| Formula | Symmetry | Case | Method | Result |
|---|---|---|---|---|
| AuCu | I41/amd | - | OFR2 | density of states within about 0.2 eV of the Fermi energy 0.287 states/eV per atom; average electron speed at the Fermi level 11.21 10⁵ m/s |
| ordered In1.5Ga0.5NAs | Cm, No. 8 | +1% biaxial strain in the (010) plane, other dimensions held | revM11 | theoretical band gap 4.04 eV |
| intermetallic Ti5Ir | Cmmm, No. 65 | - | PBEsol+DMFT | maximum dynamically screened moment of a d shell in the paramagnetic state 0.228 μ_B; highest instantaneous on-site magnetic moment of the d electrons 1.686 μ_B; quasiparticle mass enhancement 1.218 |
| BeCdSeTe | Pmm2 | +1.5% uniaxial strain along [001] | PBEsol0 | theoretical smallest direct gap 2.347 eV |